Relaxed structures from a DFT study of N on O's site next to Na on Zn's site in ZnO (P63mc)

They can include metastable forms and reference structures, such as a clean host or a free molecule. Learned potentials proposed many of the starting structures, and made any amorphous part.

A periodic cell (NNaO149Zn149, charge +2, net moment 2 μB), relaxed in HSE06:
300
Lattice="16.2469 0 0 -8.1234 14.0702 0 0 0 15.663" pbc="T T T"
Zn 12.835 1.971 0.014
Zn 1.625 4.675 0.001
Zn -4.759 10.274 0
Zn 4.838 10.304 0.026
Zn 3.464 1.953 0.061
Zn -0.373 2.046 0.182
Zn 8.092 9.772 0.175
Na -6.641 12.465 0.152
Zn 6.033 13.386 0.199
O 3.229 1.869 1.983
O 6.49 1.882 1.974
O 9.742 1.885 1.977
O 12.988 1.875 1.989
O -1.629 4.686 1.978
O 1.619 4.682 1.981
O 4.866 4.69 1.973
O 8.119 4.706 1.971
O 11.364 4.7 1.977
O -3.252 7.501 1.977
O 0 7.499 1.973
O 3.251 7.503 1.972
O 6.499 7.527 1.97
O 9.739 7.536 1.969
O -4.871 10.326 1.982
O -1.621 10.316 1.964
O 1.629 10.319 1.975
O 4.875 10.323 1.999
O 8.116 10.339 1.989
O -3.254 13.133 1.98
O 0.005 13.138 1.972
O 3.259 13.134 1.973
O 6.476 13.143 2.025
O -0.046 1.893 2.068
O -6.53 13.1 2.215
Zn 1.608 0.91 2.639
Zn 4.879 0.926 2.617
Zn 8.115 0.94 2.604
Zn 11.347 0.94 2.621
Zn 3.244 3.757 2.624
Zn 6.499 3.757 2.6
Zn 9.738 3.761 2.607
Zn 12.986 3.769 2.619
Zn -1.625 6.572 2.609
Zn 1.624 6.568 2.602
Zn 4.869 6.565 2.608
Zn 8.123 6.574 2.607
Zn 11.369 6.576 2.609
Zn -3.236 9.38 2.603
Zn -0.001 9.378 2.597
Zn 3.233 9.369 2.613
Zn -1.623 12.193 2.589
Zn 1.613 12.191 2.606
Zn 14.583 0.962 2.729
Zn -0.001 3.795 2.665
Zn 6.465 9.375 2.672
Zn 9.786 9.393 2.658
Zn -4.864 12.206 2.662
Zn 4.828 12.17 2.681
Zn 8.098 12.208 2.736
O 4.872 0.945 4.592
O 8.123 0.94 4.582
O 11.366 0.939 4.595
O 1.614 0.953 4.638
O -0.007 3.762 4.629
O 3.248 3.755 4.597
O 6.5 3.76 4.579
O 9.745 3.757 4.586
O 12.991 3.756 4.595
O -1.626 6.565 4.587
O 1.626 6.567 4.582
O 4.875 6.571 4.584
O 8.121 6.573 4.584
O 11.367 6.572 4.585
O -3.248 9.376 4.582
O 0.003 9.378 4.578
O 3.25 9.38 4.591
O 6.498 9.383 4.628
O 9.737 9.387 4.619
O -1.618 12.193 4.573
O 1.627 12.194 4.584
O 4.865 12.195 4.638
O 14.605 0.934 4.675
O -4.866 12.189 4.652
O 8.085 12.183 4.694
Zn 3.252 1.88 5.227
Zn 6.503 1.885 5.204
Zn 9.737 1.884 5.217
Zn 12.965 1.895 5.248
Zn -1.639 4.701 5.233
Zn 1.629 4.702 5.225
Zn 4.879 4.694 5.21
Zn 8.121 4.694 5.214
Zn 11.363 4.698 5.218
Zn -3.249 7.503 5.213
Zn 0 7.505 5.21
Zn 3.246 7.502 5.217
Zn 6.497 7.49 5.231
Zn 9.745 7.497 5.224
Zn -4.86 10.308 5.229
Zn -1.62 10.318 5.202
Zn 1.619 10.318 5.212
Zn 4.858 10.309 5.247
Zn -6.5 13.136 5.232
Zn -3.229 13.135 5.21
Zn -0.001 13.134 5.205
Zn 3.226 13.141 5.238
Zn 0.001 1.89 5.256
Zn 8.12 10.304 5.288
Zn 6.472 13.13 5.308
O -0.004 1.884 7.241
O 3.256 1.881 7.216
O 6.511 1.886 7.185
O 9.747 1.882 7.198
O 12.98 1.886 7.223
O -1.632 4.693 7.211
O 1.624 4.698 7.203
O 4.882 4.696 7.191
O 8.125 4.696 7.195
O 11.368 4.693 7.199
O -3.249 7.498 7.194
O 0.001 7.503 7.193
O 3.25 7.503 7.198
O 6.499 7.499 7.209
O 9.746 7.497 7.203
O -4.867 10.3 7.207
O -1.619 10.315 7.184
O 1.625 10.319 7.195
O 4.866 10.314 7.223
O -3.231 13.134 7.19
O 0.005 13.136 7.187
O 3.241 13.138 7.215
O 8.12 10.316 7.272
O -6.509 13.13 7.251
O 6.49 13.129 7.289
Zn 4.897 0.938 7.794
Zn 8.125 0.938 7.814
Zn 11.356 0.942 7.838
Zn 1.631 0.953 7.821
Zn 14.605 0.962 7.826
Zn -0.001 3.775 7.826
Zn 3.256 3.771 7.804
Zn 6.503 3.755 7.818
Zn 9.744 3.756 7.822
Zn 12.988 3.766 7.835
Zn -1.622 6.572 7.823
Zn 1.623 6.573 7.825
Zn 4.869 6.564 7.826
Zn 8.124 6.561 7.832
Zn 11.376 6.566 7.823
Zn -3.231 9.372 7.816
Zn 0 9.378 7.815
Zn 3.233 9.372 7.83
Zn 6.479 9.363 7.836
Zn 9.767 9.362 7.825
Zn -4.846 12.183 7.778
Zn -1.61 12.187 7.809
Zn 1.613 12.19 7.825
Zn 4.84 12.183 7.841
Zn 8.121 12.191 7.871
O 4.907 0.932 9.777
O 8.132 0.936 9.799
O 11.368 0.937 9.822
O 1.638 0.96 9.839
O 14.603 0.961 9.819
O 0.002 3.769 9.813
O 3.256 3.783 9.788
O 6.504 3.756 9.804
O 9.747 3.755 9.808
O 12.996 3.763 9.82
O -1.618 6.565 9.807
O 1.625 6.566 9.81
O 4.87 6.568 9.811
O 8.126 6.568 9.819
O 11.377 6.565 9.809
O -3.229 9.369 9.798
O 0.005 9.374 9.799
O 3.243 9.374 9.814
O 6.476 9.363 9.826
O 9.767 9.362 9.813
O -4.828 12.171 9.77
O -1.605 12.183 9.791
O 1.62 12.187 9.809
O 4.844 12.183 9.83
O 8.114 12.187 9.93
Zn 3.319 1.914 10.344
Zn -6.414 13.129 10.302
Zn -0.022 1.904 10.389
Zn 6.518 1.88 10.422
Zn 9.74 1.883 10.429
Zn 12.969 1.899 10.439
Zn -1.627 4.701 10.434
Zn 1.63 4.698 10.431
Zn 4.886 4.695 10.426
Zn 8.125 4.688 10.433
Zn 11.366 4.694 10.43
Zn -3.241 7.5 10.422
Zn 0.002 7.506 10.427
Zn 3.243 7.5 10.432
Zn 6.493 7.48 10.437
Zn 9.758 7.484 10.441
Zn 8.125 10.228 10.373
Zn -4.845 10.301 10.411
Zn -1.612 10.315 10.424
Zn 1.617 10.313 10.429
Zn 4.852 10.305 10.44
Zn -3.214 13.131 10.403
Zn -0.001 13.133 10.424
Zn 3.218 13.136 10.441
Zn 6.422 13.171 10.371
O 3.327 1.907 12.338
O -6.449 13.109 12.348
O -0.002 1.86 12.404
O 6.52 1.886 12.407
O 9.749 1.885 12.416
O 12.987 1.883 12.428
O -1.617 4.678 12.425
O 1.628 4.672 12.425
O 4.885 4.693 12.414
O 8.126 4.699 12.423
O 11.369 4.693 12.417
O -3.24 7.492 12.406
O 0.008 7.497 12.413
O 3.245 7.501 12.42
O 6.499 7.502 12.428
O 9.75 7.508 12.432
O -4.863 10.294 12.39
O -1.615 10.318 12.409
O 1.628 10.313 12.415
O 4.873 10.32 12.433
O 8.126 10.297 12.423
Zn 8.13 12.199 12.419
O -3.226 13.142 12.381
O 0.002 13.134 12.409
O 3.245 13.133 12.432
O 6.483 13.147 12.424
Zn 1.691 0.958 12.659
Zn 4.913 0.93 13.023
Zn 8.131 0.934 13.03
Zn 11.357 0.942 13.035
Zn 14.607 0.961 13.031
Zn 0.004 3.747 13.036
Zn 3.266 3.759 13.027
Zn 6.506 3.752 13.037
Zn 9.746 3.756 13.038
Zn 12.992 3.768 13.032
Zn -1.615 6.565 13.027
Zn 1.622 6.558 13.039
Zn 4.865 6.562 13.025
Zn 8.127 6.566 13.041
Zn 11.387 6.567 13.025
Zn -3.228 9.368 13.024
Zn 0.002 9.373 13.034
Zn 3.237 9.372 13.043
Zn 6.481 9.368 13.022
Zn 9.78 9.378 13.028
Zn -4.808 12.166 13.037
Zn -1.618 12.191 13.039
Zn 1.608 12.184 13.029
Zn 4.852 12.187 13.031
N 1.931 0.904 14.762
O 4.938 0.926 15.014
O 8.134 0.93 15.017
O 11.327 0.923 15.03
O 14.461 0.988 15.031
O -0.019 3.739 15.036
O 3.256 3.749 15.022
O 6.502 3.759 15.029
O 9.743 3.763 15.028
O 12.984 3.792 15.027
O 1.62 6.538 15.027
O -1.606 6.564 15.014
O 4.843 6.551 15.015
O 8.124 6.596 15.039
O 11.39 6.57 15.016
O -3.194 9.324 15.008
O 0.012 9.363 15.019
O 3.248 9.372 15.032
O 6.456 9.354 15.024
O 9.763 9.404 15.039
O -4.731 12.071 14.959
O -1.605 12.184 15.021
O 1.598 12.17 15.016
O 4.842 12.181 15.033
O 0.898 0.463 15.28
Zn -1.603 10.315 15.639
Zn -3.255 13.104 15.648
Zn 6.544 1.88 15.654
Zn 9.715 1.892 15.659
Zn -1.643 4.733 15.661
Zn 4.881 4.693 15.655
Zn 8.122 4.699 15.652
Zn 11.351 4.71 15.66
Zn 6.445 7.426 15.656
Zn -3.221 7.481 15.659
Zn 0.009 7.5 15.652
Zn 3.225 7.495 15.653
Zn 9.793 7.46 15.654
Zn 1.615 10.302 15.655
Zn -0.014 13.13 15.651
Zn 3.15 13.125 15.657

A periodic cell (NNaO149Zn149, charge -1, net moment 1 μB), relaxed in HSE06:
300
Lattice="16.2469 0 0 -8.1234 14.0702 0 0 0 15.663" pbc="T T T"
Zn 9.748 1.879 0.003
Zn -3.253 7.502 0.003
Zn 6.501 7.502 0.003
Zn 1.624 10.318 0.002
O -0.028 1.892 2.008
O 3.277 1.892 2.008
O 6.511 1.879 1.987
O 9.748 1.879 1.99
O 12.985 1.879 1.987
O -1.634 4.699 1.987
O 1.624 4.695 1.981
O 4.883 4.699 1.987
O 8.126 4.692 1.985
O 11.369 4.692 1.985
O -3.252 7.503 1.99
O -0.001 7.507 1.987
O 3.25 7.507 1.987
O 6.501 7.503 1.99
O 9.748 7.5 1.984
O -4.871 10.306 1.987
O -1.623 10.316 1.987
O 1.624 10.318 1.989
O 4.871 10.316 1.987
O 8.12 10.306 1.987
O -6.499 13.1 2.008
O -3.246 13.13 1.981
O 0.003 13.131 1.987
O 3.246 13.131 1.987
O 6.494 13.13 1.981
Zn 1.624 0.938 2.549
Zn 4.883 0.936 2.604
Zn 8.126 0.936 2.61
Zn 11.369 0.936 2.61
Zn 14.613 0.936 2.604
Zn -0.003 3.761 2.604
Zn 3.252 3.761 2.604
Zn 6.5 3.753 2.606
Zn 9.748 3.753 2.611
Zn 12.995 3.753 2.606
Zn -1.625 6.57 2.61
Zn 1.624 6.566 2.603
Zn 4.874 6.57 2.61
Zn 8.124 6.565 2.611
Zn 11.371 6.565 2.611
Zn -3.246 9.378 2.61
Zn 0 9.38 2.611
Zn 3.249 9.38 2.611
Zn 6.495 9.378 2.61
Zn 9.748 9.378 2.606
Zn -4.868 12.187 2.604
Zn -1.625 12.194 2.603
Zn 1.624 12.193 2.611
Zn 4.874 12.194 2.603
Zn 8.117 12.187 2.604
O 1.624 0.938 4.56
O 4.88 0.936 4.593
O 8.126 0.936 4.596
O 11.37 0.936 4.596
O 14.615 0.936 4.593
O -0.002 3.758 4.593
O 3.251 3.758 4.593
O 6.502 3.754 4.593
O 9.748 3.752 4.597
O 12.994 3.754 4.593
O -1.625 6.569 4.596
O 1.624 6.571 4.59
O 4.874 6.569 4.596
O 8.124 6.566 4.597
O 11.372 6.566 4.597
O -3.247 9.378 4.596
O 0.001 9.381 4.598
O 3.248 9.381 4.598
O 6.495 9.378 4.596
O 9.748 9.376 4.593
O -4.87 12.189 4.593
O -1.62 12.191 4.59
O 1.624 12.193 4.598
O 4.869 12.191 4.59
O 8.119 12.189 4.593
Zn 0.006 1.872 5.196
Zn 3.242 1.872 5.196
Zn 6.5 1.877 5.215
Zn 9.748 1.876 5.221
Zn 12.996 1.877 5.215
Zn -1.627 4.69 5.215
Zn 1.624 4.693 5.209
Zn 4.875 4.69 5.215
Zn 8.123 4.69 5.222
Zn 11.372 4.69 5.222
Zn -3.25 7.504 5.221
Zn 0.001 7.504 5.221
Zn 3.248 7.504 5.221
Zn 6.499 7.504 5.221
Zn 9.748 7.504 5.222
Zn -4.875 10.316 5.215
Zn -1.625 10.319 5.221
Zn 1.624 10.318 5.223
Zn 4.873 10.319 5.221
Zn 8.124 10.316 5.215
Zn -6.499 13.14 5.196
Zn -3.247 13.131 5.209
Zn -0.001 13.131 5.221
Zn 3.25 13.131 5.221
Zn 6.496 13.131 5.209
O 0.003 1.874 7.185
O 3.246 1.874 7.185
O 6.503 1.879 7.197
O 9.748 1.876 7.205
O 12.993 1.879 7.197
O -1.629 4.692 7.197
O 1.624 4.696 7.19
O 4.878 4.692 7.197
O 8.124 4.69 7.206
O 11.372 4.69 7.206
O -3.25 7.504 7.205
O 0 7.505 7.205
O 3.248 7.505 7.205
O 6.499 7.504 7.205
O 9.748 7.503 7.206
O -4.875 10.313 7.197
O -1.624 10.318 7.205
O 1.624 10.318 7.208
O 4.873 10.318 7.205
O 8.123 10.313 7.197
O -6.499 13.136 7.185
O -3.244 13.129 7.19
O 0 13.131 7.205
O 3.249 13.131 7.205
O 6.493 13.129 7.19
Zn 1.624 0.938 7.837
Zn 4.871 0.937 7.812
Zn 8.121 0.938 7.83
Zn 11.374 0.938 7.83
Zn 14.624 0.937 7.812
Zn 0.001 3.75 7.812
Zn 3.247 3.75 7.812
Zn 6.497 3.751 7.831
Zn 9.748 3.751 7.833
Zn 12.999 3.751 7.831
Zn -1.624 6.564 7.83
Zn 1.624 6.563 7.834
Zn 4.873 6.564 7.83
Zn 8.123 6.566 7.833
Zn 11.373 6.566 7.833
Zn -3.251 9.381 7.83
Zn -0.001 9.379 7.833
Zn 3.25 9.379 7.833
Zn 6.5 9.381 7.83
Zn 9.748 9.382 7.831
Zn -4.875 12.196 7.812
Zn -1.628 12.196 7.834
Zn 1.624 12.195 7.833
Zn 4.876 12.196 7.834
Zn 8.124 12.196 7.812
O 1.624 0.938 9.819
O 4.888 0.929 9.786
O 8.126 0.936 9.812
O 11.369 0.936 9.812
O 14.608 0.929 9.786
O 0 3.769 9.786
O 3.249 3.769 9.786
O 6.498 3.752 9.813
O 9.748 3.753 9.816
O 12.997 3.752 9.813
O -1.625 6.57 9.812
O 1.624 6.569 9.816
O 4.874 6.57 9.812
O 8.124 6.566 9.816
O 11.372 6.566 9.816
O -3.247 9.378 9.812
O 0 9.38 9.817
O 3.249 9.38 9.817
O 6.495 9.378 9.812
O 9.748 9.38 9.813
O -4.86 12.186 9.786
O -1.622 12.193 9.816
O 1.624 12.194 9.817
O 4.871 12.192 9.816
O 8.108 12.186 9.786
Zn -0.015 1.884 10.441
Zn 3.264 1.884 10.44
Zn 6.493 1.872 10.441
Zn 9.748 1.875 10.44
Zn 13.003 1.872 10.441
Zn -1.619 4.687 10.441
Zn 1.624 4.682 10.44
Zn 4.868 4.687 10.441
Zn 8.12 4.688 10.443
Zn 11.375 4.688 10.443
Zn -3.249 7.504 10.441
Zn -0.001 7.502 10.443
Zn 3.249 7.502 10.442
Zn 6.498 7.504 10.441
Zn 9.748 7.507 10.443
Zn -4.874 10.325 10.441
Zn -1.627 10.319 10.442
Zn 1.624 10.318 10.441
Zn 4.876 10.319 10.442
Zn 8.123 10.325 10.441
Zn -6.499 13.115 10.44
Zn -3.257 13.136 10.44
Zn -0.002 13.133 10.443
Zn 3.251 13.133 10.443
Zn 6.505 13.136 10.44
O 6.546 1.88 12.42
O 9.748 1.878 12.424
O 12.95 1.88 12.42
O -0.176 1.977 12.361
O 3.424 1.977 12.361
O -1.653 4.729 12.42
O 1.624 4.699 12.426
O 4.901 4.729 12.42
O 8.128 4.693 12.426
O 11.367 4.693 12.426
O -3.251 7.503 12.424
O 0.002 7.511 12.428
O 3.246 7.511 12.428
O 6.5 7.503 12.424
O 9.748 7.498 12.426
O -4.855 10.275 12.42
O -1.618 10.317 12.428
O 1.624 10.318 12.427
O 4.867 10.317 12.428
O 8.103 10.275 12.42
O -6.499 12.93 12.361
O -3.242 13.128 12.426
O 0.004 13.127 12.428
O 3.245 13.126 12.428
O 6.491 13.128 12.426
Na 1.624 0.938 13.006
Zn 4.896 0.951 13.041
Zn 14.6 0.951 13.041
Zn -0.023 3.765 13.041
Zn 3.271 3.765 13.041
Zn 6.495 3.75 13.041
Zn 9.748 3.751 13.048
Zn 13 3.75 13.041
Zn 8.122 6.567 13.048
Zn 11.373 6.567 13.048
Zn 9.748 9.383 13.041
Zn -4.875 12.169 13.041
Zn 8.123 12.168 13.041
Zn 8.136 0.932 13.055
Zn 11.359 0.932 13.055
Zn -1.627 6.58 13.055
Zn 1.624 6.563 13.053
Zn 4.875 6.58 13.055
Zn -3.238 9.372 13.055
Zn 0.003 9.382 13.054
Zn 3.246 9.382 13.054
Zn 6.487 9.372 13.055
Zn -1.628 12.196 13.053
Zn 1.624 12.191 13.054
Zn 4.876 12.196 13.053
O 4.915 0.941 15.036
O 8.136 0.934 15.042
O 11.359 0.934 15.042
O 14.581 0.941 15.036
O -0.024 3.786 15.036
O 3.272 3.786 15.036
O 6.508 3.757 15.034
O 9.748 3.752 15.037
O 12.988 3.757 15.035
O -1.628 6.58 15.042
O 1.624 6.569 15.041
O 4.877 6.58 15.042
O 8.123 6.566 15.037
O 11.372 6.566 15.037
O -3.24 9.371 15.042
O 0.002 9.381 15.041
O 3.247 9.381 15.041
O 6.488 9.371 15.042
O 9.748 9.369 15.034
O -4.857 12.157 15.036
O -1.622 12.193 15.041
O 1.624 12.191 15.041
O 4.871 12.192 15.041
O 8.106 12.157 15.036
N 1.624 0.938 15.327
Zn -0.029 1.892 15.649
Zn 3.278 1.892 15.649
Zn 1.624 4.676 15.649
Zn -6.499 13.099 15.649
Zn -3.261 13.139 15.649
Zn 6.51 13.139 15.648
Zn 6.516 1.882 15.66
Zn 12.98 1.882 15.66
Zn -1.639 4.702 15.66
Zn 4.887 4.702 15.66
Zn 8.126 4.692 15.659
Zn 11.369 4.692 15.659
Zn 0.002 7.504 15.661
Zn 3.247 7.503 15.661
Zn 9.748 7.5 15.659
Zn -4.871 10.3 15.66
Zn -1.625 10.32 15.661
Zn 4.873 10.32 15.661
Zn 8.119 10.3 15.66
Zn -0.002 13.131 15.661
Zn 3.25 13.131 15.661

A periodic cell (NNaO149Zn149, charge +2, net moment 2 μB), relaxed in DD-r2SCAN (23.1% exact exchange):
300
Lattice="16.1289 0 0 -8.0644 13.968 0 0 0 15.5288" pbc="T T T"
Zn 12.74 1.959 0.017
Zn 1.614 4.638 0.003
Zn -4.721 10.198 0.004
Zn 4.8 10.227 0.028
Zn 3.433 1.93 0.065
Zn -0.357 2.014 0.173
Zn 8.028 9.691 0.177
Na -6.62 12.331 0.155
Zn 5.994 13.286 0.197
O -1.607 10.241 1.95
O 3.206 1.855 1.974
O 6.444 1.869 1.96
O 9.674 1.873 1.963
O 12.898 1.86 1.977
O -1.613 4.648 1.964
O 1.61 4.647 1.968
O 4.832 4.656 1.96
O 8.062 4.675 1.956
O 11.284 4.667 1.963
O -3.227 7.445 1.963
O 0.002 7.443 1.959
O 3.23 7.448 1.959
O 6.454 7.477 1.956
O 9.669 7.487 1.955
O 1.619 10.244 1.961
O 4.842 10.249 1.987
O -4.834 10.251 1.971
O 8.058 10.269 1.975
O -3.226 13.039 1.969
O 0.009 13.044 1.958
O 3.24 13.038 1.958
O 6.433 13.046 2.013
O -0.04 1.874 2.05
O -6.482 13.003 2.196
Zn 1.598 0.901 2.62
Zn 4.846 0.921 2.599
Zn 8.059 0.934 2.582
Zn 11.267 0.933 2.6
Zn 3.223 3.729 2.606
Zn 6.454 3.731 2.579
Zn 9.669 3.735 2.586
Zn 12.893 3.741 2.598
Zn 0.002 3.762 2.643
Zn -1.611 6.521 2.587
Zn 1.615 6.518 2.58
Zn 4.837 6.518 2.586
Zn 8.066 6.529 2.585
Zn 11.286 6.531 2.587
Zn -3.21 9.311 2.582
Zn 0.001 9.309 2.575
Zn 3.213 9.301 2.592
Zn 9.714 9.33 2.639
Zn -4.826 12.119 2.639
Zn -1.607 12.104 2.567
Zn 1.606 12.103 2.584
Zn 14.482 0.953 2.709
Zn 6.422 9.31 2.654
Zn 4.797 12.082 2.663
Zn 8.038 12.12 2.723
O 8.066 0.934 4.546
O 6.456 3.734 4.543
O 9.676 3.731 4.55
O 1.616 6.519 4.546
O 4.842 6.524 4.548
O 8.064 6.527 4.547
O 11.285 6.526 4.549
O -3.222 9.307 4.546
O 0.005 9.309 4.541
O -1.603 12.104 4.536
O 1.619 12.105 4.547
O 1.604 0.944 4.606
O 4.839 0.939 4.559
O 11.285 0.933 4.56
O 14.502 0.926 4.643
O -0.005 3.732 4.593
O 3.227 3.728 4.564
O 12.898 3.728 4.558
O -1.612 6.516 4.55
O 3.23 9.312 4.555
O 6.454 9.316 4.597
O 9.666 9.321 4.586
O -4.83 12.101 4.617
O 4.834 12.108 4.606
O 8.028 12.095 4.667
Zn 0.003 1.876 5.217
Zn 3.229 1.866 5.187
Zn 6.459 1.873 5.161
Zn 9.668 1.871 5.173
Zn 12.872 1.881 5.206
Zn -1.625 4.666 5.19
Zn 1.618 4.667 5.182
Zn 4.846 4.66 5.167
Zn 8.065 4.662 5.171
Zn 11.283 4.665 5.174
Zn -3.223 7.448 5.169
Zn 3.225 7.447 5.173
Zn 6.452 7.437 5.189
Zn 9.675 7.444 5.183
Zn 0.002 7.45 5.166
Zn -4.822 10.233 5.185
Zn -1.606 10.243 5.157
Zn 1.609 10.243 5.168
Zn 4.825 10.235 5.207
Zn -6.45 13.04 5.196
Zn -3.202 13.04 5.166
Zn 0.002 13.039 5.16
Zn 3.205 13.046 5.196
Zn 8.063 10.23 5.255
Zn 6.427 13.036 5.274
O 6.466 1.874 7.127
O 9.678 1.869 7.139
O 1.614 4.663 7.145
O 4.849 4.662 7.133
O 8.067 4.663 7.137
O 11.287 4.66 7.14
O -3.224 7.443 7.135
O 0.003 7.448 7.133
O 3.228 7.448 7.14
O 9.676 7.443 7.146
O -4.83 10.225 7.149
O -1.606 10.24 7.124
O 1.614 10.244 7.135
O -3.205 13.039 7.131
O 0.007 13.041 7.127
O -0.002 1.87 7.187
O 3.233 1.867 7.161
O 12.887 1.873 7.166
O -1.619 4.658 7.153
O 6.454 7.445 7.153
O 4.832 10.239 7.168
O 8.063 10.241 7.224
O -6.461 13.034 7.201
O 3.218 13.042 7.158
O 6.445 13.033 7.241
Zn 4.864 0.931 7.729
Zn 8.067 0.931 7.749
Zn 3.234 3.744 7.739
Zn 0.001 9.31 7.748
Zn -4.807 12.094 7.712
Zn -1.597 12.098 7.743
Zn 1.621 0.947 7.763
Zn 11.275 0.936 7.774
Zn 14.499 0.957 7.765
Zn 0.001 3.748 7.762
Zn 6.458 3.729 7.753
Zn 9.675 3.729 7.756
Zn 12.895 3.74 7.77
Zn -1.609 6.524 7.756
Zn 1.612 6.525 7.76
Zn 4.835 6.516 7.761
Zn 8.067 6.514 7.77
Zn 11.295 6.518 7.758
Zn -3.205 9.303 7.75
Zn 3.21 9.303 7.764
Zn 6.431 9.294 7.775
Zn 9.699 9.294 7.764
Zn 1.602 12.101 7.76
Zn 4.804 12.094 7.78
Zn 8.063 12.102 7.819
O 4.873 0.925 9.697
O 8.074 0.929 9.718
O 11.286 0.93 9.743
O 14.497 0.955 9.743
O 0.003 3.741 9.735
O 6.458 3.729 9.724
O 9.677 3.729 9.727
O 12.903 3.736 9.739
O 3.233 3.756 9.708
O -1.605 6.517 9.725
O 1.614 6.518 9.728
O 4.835 6.52 9.731
O 8.069 6.521 9.741
O 11.296 6.518 9.729
O -3.203 9.301 9.717
O 0.005 9.305 9.717
O 3.218 9.305 9.733
O 6.428 9.294 9.75
O 9.698 9.294 9.737
O -4.789 12.081 9.688
O -1.592 12.094 9.709
O 1.608 12.098 9.728
O 1.627 0.953 9.767
O 4.807 12.093 9.753
O 8.054 12.098 9.862
Zn -6.364 13.032 10.216
Zn -0.022 1.891 10.306
Zn 3.297 1.9 10.259
Zn 6.472 1.866 10.335
Zn 9.67 1.87 10.342
Zn -1.614 4.667 10.347
Zn 1.62 4.664 10.345
Zn 4.852 4.66 10.339
Zn 8.067 4.654 10.347
Zn 11.284 4.66 10.343
Zn -3.215 7.445 10.333
Zn 3.22 7.445 10.344
Zn 0.003 7.451 10.338
Zn -4.806 10.227 10.326
Zn -1.599 10.24 10.336
Zn 1.605 10.238 10.341
Zn 8.067 10.151 10.292
Zn -3.188 13.035 10.316
Zn -0.001 13.038 10.337
Zn 6.372 13.077 10.289
Zn 12.875 1.886 10.353
Zn 6.446 7.424 10.352
Zn 9.69 7.43 10.356
Zn 4.815 10.229 10.354
Zn 3.193 13.041 10.356
O 3.304 1.892 12.24
O -6.399 13.011 12.246
O 0 1.844 12.307
O 6.474 1.873 12.305
O 9.679 1.872 12.313
O 12.891 1.871 12.326
O -1.603 4.643 12.322
O 1.617 4.637 12.322
O 4.85 4.657 12.311
O 8.068 4.666 12.321
O 11.287 4.66 12.315
O -3.214 7.438 12.303
O 0.009 7.443 12.309
O 3.221 7.445 12.317
O 6.452 7.445 12.327
O 9.68 7.454 12.333
O -4.825 10.221 12.29
O -1.603 10.244 12.306
O 1.616 10.238 12.311
O 4.836 10.244 12.331
O 8.066 10.22 12.325
Zn 8.07 12.111 12.314
O -3.203 13.047 12.279
O 0.001 13.039 12.306
O 3.219 13.038 12.331
O 6.433 13.052 12.324
Zn 1.68 0.947 12.552
Zn 4.879 0.923 12.915
Zn 8.073 0.927 12.92
Zn 11.275 0.935 12.927
Zn 14.499 0.954 12.924
Zn 0.006 3.718 12.927
Zn 3.243 3.73 12.919
Zn 6.46 3.725 12.927
Zn 9.677 3.729 12.928
Zn 12.898 3.741 12.923
Zn -1.602 6.516 12.917
Zn 1.611 6.508 12.928
Zn 4.829 6.513 12.915
Zn 8.069 6.519 12.933
Zn 11.306 6.52 12.915
Zn -3.204 9.3 12.914
Zn 0.002 9.305 12.923
Zn 3.213 9.303 12.933
Zn 6.432 9.298 12.913
Zn 9.711 9.312 12.922
Zn -4.774 12.08 12.931
Zn -1.608 12.103 12.931
Zn 1.595 12.095 12.919
Zn 4.815 12.098 12.923
N 1.914 0.864 14.656
O -4.703 11.987 14.84
O 4.903 0.92 14.89
O 8.076 0.924 14.892
O 11.244 0.915 14.906
O 14.348 0.984 14.905
O -0.014 3.703 14.91
O 3.23 3.713 14.898
O 6.456 3.734 14.904
O 9.674 3.737 14.904
O 12.892 3.767 14.902
O -1.591 6.513 14.888
O 1.608 6.487 14.901
O 4.804 6.499 14.889
O 11.311 6.524 14.89
O 8.067 6.554 14.916
O -3.169 9.255 14.882
O 0.012 9.294 14.893
O 3.222 9.301 14.906
O 6.402 9.281 14.898
O 9.693 9.341 14.917
O -1.596 12.097 14.897
O 1.585 12.08 14.891
O 4.807 12.09 14.909
O 0.863 0.417 15.129
Zn 6.497 1.868 15.522
Zn 9.645 1.88 15.526
Zn -1.624 4.693 15.527
Zn 4.843 4.653 15.523
Zn 8.064 4.669 15.518
Zn 11.271 4.678 15.527
Zn -3.193 7.424 15.526
Zn 0.011 7.445 15.519
Zn 3.2 7.439 15.52
Zn 6.393 7.369 15.522
Zn 9.726 7.41 15.52
Zn -1.59 10.241 15.506
Zn 1.602 10.226 15.522
Zn -3.233 13.011 15.519
Zn -0.014 13.035 15.518
Zn 3.129 13.028 15.522
